First-principles data

crystal; space group; system; functional; remark; result; lab value
monoclinic FeMoSi2; #4; +1.5% shear, axes [010] and [100]; PBEsol; -; "mean distance to the nearest neighbour 2.330 Å; shortest distance from Fe to its first shell of neighbours 2.253 Å; longest distance from Fe to its first shell of neighbours 2.906 Å"; -
monoclinic Sc3InGa2N6; #15; -; LAK; doubtful; electron effective mass 0.64 electron masses; -
hexagonal lanthanum oxysulphide; #164; (0001)-plane biaxial strain: +1.5%; MACE-MPA-0 (machine-learned potential); -; "energy relative to the unstrained cell 4.250 meV/atom; mean in-plane stress, positive in tension 2.200 GPa"; -
tetragonal BaPbSn2O6; #123; -; PBEsol; -; "lattice constant a 4.096 Å; lattice constant c 8.184 Å; density 8.197 g/cm³; mean distance to the nearest neighbour 2.211 Å; shortest distance from Pb to its first shell of neighbours 2.880 Å; longest distance from Pb to its first shell of neighbours 2.897 Å"; -
tetragonal Ni3PdIn2; #107; -; PBEsol; -; volume 15.0 Å³ per atom; -
triclinic ordered Hf0.75Zr0.25O2; #1; (001)-plane biaxial strain: +1%; PBEsol; -; "longest distance from Hf to its first shell of neighbours 2.237 Å; strain normal to the (001) plane -0.694 %"; -
WN; P63mc; -; r²SCAN; -; formation energy -0.13 eV per atom; WN (δ, WC-type, P-6m2): formation enthalpy -24.5 kJ/mol (298 K)
rhombohedral Si7Ge3Sn4; #160; -; PBEsol; -; formation energy 0.13 eV per atom; -